Fe₄Pt₃Ni in No. 47 by EAM (force field) -> bulk modulus B 184 GPa
CsBiSSe in No. 160 by PET-OMat-S (machine-learned potential) -> bulk modulus B 33 GPa
Pt₇Co₄ in No. 2 by EAM (force field) -> bulk modulus B 264 GPa
KTaO₃ in No. 148 by hybrid DFT (HSE06) -> bulk modulus B 81 GPa [expt.: KTaO3 (Pm-3m): bulk modulus = 230 GPa]
SrAg₂Al₂ in No. 129 by DFT-PBEsol -> bulk modulus B 66 GPa
TiFe₄In in No. 216 by DFT-PBEsol (remark: doubtful) -> bulk modulus B 178 GPa
IrNi₃Ag₄ in No. 160 by PET-OMat-S (machine-learned potential) -> bulk modulus B 145 GPa
Mn2Fe4CoNi5 in Pmm2 by PET-OMat-S (machine-learned potential) -> bulk modulus B 127 GPa
SnGaBO4 in Pnma by MACE-MPA-0 (machine-learned potential) -> bulk modulus B 71 GPa
MgZn₄S₄Se in No. 44 by DFT-PBEsol -> bulk modulus B 71 GPa
Ti₈Mn₃Ag in No. 123 by PET-OMat-S (machine-learned potential) -> bulk modulus B 127 GPa
Mn₃CoPtNi₅ in No. 6 by PET-OMat-S (machine-learned potential) -> bulk modulus B 173 GPa
Ca₂Sc₃Se₆ in No. 12, using the Ca₂Sc₃S₆ cell parameters by MACE-MPA-0 (machine-learned potential) -> bulk modulus B 83 GPa
Ba₂TiOS₃ in No. 71, using the Ba₂HfOS₃ cell parameters by DFT (r2SCAN) -> bulk modulus B 50 GPa
PdPtLiZn in I4/mmm, on the lattice of PdPtAuZn by PET-OMAD-S (machine-learned potential) -> bulk modulus B 63 GPa
MoTeSe in Pmn21 by DFT (r2SCAN) -> bulk modulus B 101 GPa
Cd2LuPt in Cmcm by PET-OMat-S (machine-learned potential) -> bulk modulus B 82 GPa
MgYAu2 in P4/mmm by PET-OMAD-S (machine-learned potential) -> bulk modulus B 82 GPa
La₄PTe₂S in No. 10 by MACE-MPA-0 (machine-learned potential) -> bulk modulus B 58 GPa
Mg3Hg3Se5Te in P3m1 by DFT-PBEsol -> bulk modulus B 47 GPa
Hg2Zn3Se3Te2 in R3m by SevenNet-0 (machine-learned potential) -> bulk modulus B 43 GPa
HfZr₅S₆ in No. 189 by DFT (r2SCAN) -> bulk modulus B 124 GPa
Hf₅Mn₄Cu in No. 123 by MACE-MPA-0 (machine-learned potential) -> bulk modulus B 123 GPa
Sr₂Pt₄Si₃ in No. 119 by PET-OMat-S (machine-learned potential) -> bulk modulus B 105 GPa